Calculated properties

At the rev-vdW-DF2 level, C₂H₅/Al₃Ta(110) (Al-terminated) shows a d_min(C–Al), adsorbate C to surface Al of 2.02 angstrom, a longest C–H bond in the adsorbed species of 1.11 angstrom and an intramolecular C–C bond length of the adsorbed species of 1.53 angstrom.

According to B3LYP-D4/C-PCM, the third transition state in the aqueous oxidation of the Si-Ge bond of SiH(GeH3)(OH)-GeH3 (a cluster model of SiGe) by H2O2 (3 further explicit waters, etchant at 1 mol/L, multistep oxidation; at this point: Ge-O forms, Si-Ge breaks, O-O breaks and H transfer) has a Si–Ge distance to the leaving group of 2.527 angstrom and an unsigned wavenumber of the imaginary mode of 419 cm-1.

At the ωB97M-V without VV10//ωB97X-D3(BJ) level, gaseous Ta(SiMe3)Cl4 (name: tetrachloro(trimethylsilyl)tantalum) (remark: not checked against measurements) shows a static isotropic electronic polarizability α_iso of 24.9 Å^3.

According to transition-state theory on ωB97M-V, the gas-phase reaction ZnBr2 + H2O → ZnBr(OH) + HBr (remark: not checked against measurements; the saddle lies below the separated products; the barrier from the reactants' complex may be much higher) has a decadic logarithm of the rate per molecule (s⁻¹) at T = 200 °C with 100 Pa of the co-reactant of -4.0, a decadic logarithm of the rate per molecule (s⁻¹) at T = 300 °C with 100 Pa of the co-reactant of -2.6 and a decadic logarithm of the rate per molecule (s⁻¹) at T = 400 °C with 100 Pa of the co-reactant of -1.5.

At the ωB97M-V/SMD//B3LYP-D4 level, the SiF₃-OB(OH)₂ + OH⁻ reaction in water (Si–O cleavage, borosilicate glass cluster model) (microsolvated by 3 extra waters, 1 mol/L etchant, associative route) (remark: this method missed its lab check) shows a reactant complex (RC) electronic energy relative to infinitely separated reactants of -80.0 kJ/mol, a ΔE_elec of TS1 (Si–O formation, H transfer) vs. separated reactants of -76.4 kJ/mol, an electronic energy of INT1 (adduct) relative to the isolated reactants of -167.4 kJ/mol, a second-transition-state electronic energy ΔE measured from the isolated reactants (Si–O bond making) of -133.6 kJ/mol, an electronic energy of the second intermediate (adduct) relative to the isolated reactants of -150.0 kJ/mol and an electronic energy of the third transition state relative to the separated reactants (Si-O breaks and 3 H transfers) of -103.6 kJ/mol.

At the scalar-relativistic PBE0 level, the Be–Ir pair (neutral atoms, isolated) (lowest state found, referenced to the free atoms) (remark: not checked against measurements) shows a V(r = 0.15 Å) of 8965.4 eV, a V(r = 0.2 Å) of 4941.4 eV, a V(r = 0.25 Å) of 3016.5 eV, a V(r = 0.3 Å) of 1976.9 eV, a V(r = 0.35 Å) of 1347.3 eV and a V(r = 0.4 Å) of 940.3 eV.

According to HSE06//r2SCAN+rVV10, initially bare monoclinic HfO2(-111), after adsorbing 6.9 HBr per nm² (1.31 nm² cell) (remark: a rebuilt layer, which a real surface needn't reach) has a ΔE_vac vs. the unmodified surface (referenced to the potential deep in the slab) of 1.26 eV.

According to RPBE//rev-vdW-DF2, the reaction Al(CH2CHCH2)(C2H5)2* → Al(C2H5)2* + CH2CHCH2* on Al/Ni-terminated NiAl(110) (remark: this method puts whole depositions too far uphill) has a reaction energy for separately adsorbed reactants and products of -0.42 eV.

At the r2SCAN on r2SCAN+rVV10 geometries level, a surface Ru atom (bonded to H and 9 Ru; level with the adsorbate-free surface's top heavy atom; one of 4 alike) beside reacted H2Se (split into Se (on Ru) and 2 × H (on Ru)) on adsorbate-free Ru (0001) facet (coverage 0.99 × 10¹⁴ cm⁻²) (remark: other products may be lower) shows a ground-state q_Bader(Ru) of 0.02 e and an atoms-in-molecules (AIM) charge on Ru with the core vacancy present and its charge counted of -0.26 e.

According to HSE06 hybrid DFT, interstitial oxygen in amorphous indium gallium zinc oxide (In:Ga:Zn = 5:1:6) (at a site where it rests at charge 0 as a peroxide ion, with O bonded to In at 2.20 Å, In at 2.28 Å, In at 2.55 Å, and O bonded to In at 2.23 Å, In at 2.28 Å, Zn at 2.40 Å) (remark: a learned potential made the glass; not checked against measurements, and a related check on crystals missed; one site in one model; includes a lasting rearrangement of the glass) has a (0/2-) CTL above the VBM of 1.52 eV.

According to r2SCAN+rVV10, Ge-doped layered hexagonal Al₀.₇₅Sc₀.₂₅N with charge-compensating cation vacancies (Ge on 18.8%, vacancies on 6.25% of cation sites), layers held flat (zero pressure, one Al₂₄Sc₁₂Ge₉N₄₈ SQS) (remark: not checked against measurements) has a lattice parameter a of 3.401 angstrom and a cell length c of 4.322 angstrom.

At the r2SCAN meta-GGA level, substitutional rhenium on the silicon site in beta-silicon nitride (P6₃/m) (total spin moment of 0 μB in the -1 charge state and 1 μB in the -2 charge state, with a metastable structure in the -2 charge state) (remark: one charge is never the lowest (negative U); such values missed their lab check) shows a photoluminescence linewidth at 0 K for recombination of a valence-band hole with the defect in charge state -2 of 0.48 eV.